First-principles data

HSE gives Ti on C's site in C in Fd-3m (charge +1, spin 1/2, about C1 symmetry, nucleus: C with 3 C at 1.46 to 1.53 Å and 1 Ti at 1.81 Å, 1.81 Å from the atom with the most spin, the lower in isotropic coupling's size of 2 such) an A(¹³C) principal value (smallest in magnitude) of -1.41 MHz, an A(¹³C) principal value (second largest in magnitude) of -1.95 MHz, a largest-magnitude principal value of the ¹³C hyperfine tensor of 61.0 MHz and a core contribution to A_iso(¹³C) of -23.7 MHz.